MgScS₂I in #119 by PET-MAD-S 1.6+D3(BJ) (machine-learned potential) -> frequency of the lowest Γ-point optical mode (negative values denote imaginary frequencies) 60.98 1/cm
RuPt in #123, +1.6% (001) biaxial strain by r²SCAN -> frequency of the lowest Γ-point optical mode (negative values denote imaginary frequencies) 156.6 1/cm
CdPbSeTe in #25 by PBE+D3(BJ) -> frequency of the lowest Γ-point optical mode (negative values denote imaginary frequencies) 12.76 1/cm
Al₂AsSb in #156 by PBE+D3(BJ) -> frequency of the lowest Γ-point optical mode (negative values denote imaginary frequencies) 52.26 1/cm
HfZr2TiSe8 in P-4m2 by GGA-PBE -> frequency of the lowest Γ-point optical mode (negative values denote imaginary frequencies) -112.8 1/cm
CaAgAs in #189, +1.6% (0001) biaxial strain by r²SCAN -> frequency of the lowest Γ-point optical mode (negative values denote imaginary frequencies) 67.85 1/cm
wurtzite indium monoantimonide by MACE-MPA-0 (machine-learned potential) -> frequency of the lowest Γ-point optical mode (negative values denote imaginary frequencies) 35.35 1/cm
AgAuCuIn in P3m1 by PET-MAD-S 1.6 (machine-learned potential) -> frequency of the lowest Γ-point optical mode (negative values denote imaginary frequencies) 49.97 1/cm